Crystal; Case; Method; Remark; log10 of the uptake selectivity for Cu(111) over SiOCH (ratio of rates) at 150 °C; log10 of the uptake selectivity for Cu(111) over SiOCH (ratio of rates) at 250 °C; log10 of the uptake selectivity for Cu(111) over SiOCH (ratio of rates) at 350 °C
bare Cu(111) versus methylated amorphous SiO2 (a model of SiOCH), with 2.8 Si-CH3 and 1.4 OH per nm²; "initial uptake of RuO4 after the inhibitor pyrrole (100 Pa; a layer with a one-molecule gap in each cell wherever it stays), precursor at 10 Pa"; transition-state theory on optB88-vdW//r2SCAN+rVV10 (no better than guessing on published processes); "r2SCAN+rVV10 missed its lab check on sticking probabilities; first steps on ideal surfaces, not a film's selectivity; one patch of a glass that a learned potential made; the slab may have a lower form; this approach missed its lab check on selectivity; uptake on Cu(111) is rough; uptake on SiOCH may be too low"; 12.0; 10.5; 9.5